Calculated properties

Compound; Case; Method; Remark; Result
amorphous InGaZnO4; O atom (bonded to 1 In, 1 Ga and 2 Zn at 1.85 to 2.17 Å), defect-free, quenched sample 2; r2SCAN with semicore states; "such values missed their lab check; a learned potential made the glass"; ¹⁷O quadrupolar coupling constant C_Q -1.96 MHz
hydroxylated (-111) face of monoclinic-phase HfO2 bearing 2.3 terminal and 2.3 bridging OH groups per square nanometer; "Zr atom (in C6H18N3Zr; bonded to 3 N, and to 2 O of the surface) of reacted Zr(NMe2)4 (split into C6H18N3Zr (on Hf and O) and C2H7N (with H from the slab, with no bond to the surface)), adsorbed at an areal density of 0.76/nm²"; PBEsol ΔSCF on r2SCAN+rVV10 geometries; "not checked against measurements; other products may be lower; less sure for a transition metal in a compound"; core-level Zr 3d5/2 binding-energy shift (relative to Zr bonded to 4 N in gaseous Zr(NMe2)4) 0.53 eV
a-SiO2 surface, OH coverage 4.1 nm⁻²; etch step (*O)2Si(OH)2 + HF(g) → (*O)2SiF(OH) + H2O(g) (HF replacing OH, with a neighbouring group of the surface as the proton's relay), one Si at the site coordinated before the step to O at 1.60, 1.63, 1.64 and 1.64 Å, 1.45 nm² simulation cell; transition-state theory on rev-vdW-DF2//r2SCAN+rVV10; "r2SCAN+rVV10 missed its lab check on barriers; one patch of a glass that a learned potential made; one site of one small amorphous model; the surface is metastable, as it has a lower form"; "log10 r (r in s⁻¹ per free site) from the gas phase at 1 Torr, 250 °C 0.8; log10 r (r in s⁻¹ per free site) from the gas phase at 1 Torr, 600 °C 1.1; log10 k_ads→TS (s⁻¹) at 25 °C, adsorbed state as reactant -1.9; log10 k_ads→TS (s⁻¹) at 250 °C, adsorbed state as reactant 3.7; log10 k_ads→TS (s⁻¹) at 600 °C, adsorbed state as reactant 6.6"